Computed values

- alpha-Al2O3, point defect P_O, C1 geometry, q = +1: HSE06 at r²SCAN's lattice bond length r(P–O) in the defect centre 1.821 angstrom